Simulation summary

When the (In_Si–S_Si) defect complex in c-Si (charge 0, spin 1/2, about C3v symmetry, nucleus: Si with 4 Si at 2.36 to 2.37 Å, 5.87 Å from the atom with the most spin, mean of 6 alike) is calculated with DD-PBE0 on HSE06 geometries (remark: probably depends on the cell's size; the isotropic part lacks core polarization), the ²⁹Si a_iso is -19.3 MHz and the ²⁹Si dipolar hyperfine coupling T (A∥ = a_iso + 2T) is -0.55 MHz.

We ran HSE06 hybrid DFT on Mo_Si in beta-SiC (3C polytype, charge +1, spin 1/2, about D2d symmetry, nucleus: Si with 4 C at 1.88 to 1.89 Å, 4.36 Å from the atom with the most spin, mean of 4 alike) (remark: the isotropic part lacks core polarization) and found that its ²⁹Si a_iso is -1.12 MHz and its ²⁹Si dipolar hyperfine coupling T (A∥ = a_iso + 2T) is -0.21 MHz.